DFT results

Q: What does DFT-r2SCAN give for ScTa40Sb8Se8 (space group #5)?
A: The volume is 20.7 Å³ per atom.

Q: What does DFT-r2SCAN give for YZrAs2 (space group Fd-3m)?
A: The volume is 22.2 Å³ per atom.

Q: What does DFT-r2SCAN give for CsTa12Ge3C6Se6 (space group #189)?
A: The volume is 18.4 Å³ per atom.

Q: What does r2SCAN+U give for Fe3(AsO3)(AsO4)2 (space group #1)?
A: The volume is 15.1 Å³ per atom.